First-principles data

ordered Ga<sub>0.25</sub>Al<sub>0.75</sub>P (P-43m), Li-for-Ga substitution (Li<sub>Ga</sub>), alloy with an ordered atomic arrangement
functional: r²SCAN
distance from the Li atom to its nearest neighbour, P (charge +4): 2.48 Å
displacement of the Li atom from the lattice site (charge +4): 2.38 Å
distance from the Li atom to its nearest neighbour, P (charge -1): 2.38 Å
displacement of the Li atom from the lattice site (charge -1): 0.06 Å
distance from the Li atom to its nearest neighbour, P (charge -2): 2.39 Å
displacement of the Li atom from the lattice site (charge -2): 0.01 Å